crystal, space group, system, functional, density of states within about 0.2 eV of the Fermi level [states/eV per atom]
V5Ru2, C2/m, -, DFT (r2SCAN), 0.621
BaIr8P4, I4/m, "(110) surface, 22.0 Å film", DFT (PBEsol), 0.403
(110) tetragonal MgRu₂Al₃ surface, P4/mmm, film thickness 8.7 Å, hybrid DFT (HSE06), 0.335
(110) orthorhombic IrGaGe₂ surface, Cmcm, film thickness 10.7 Å, HSEsol, 0.187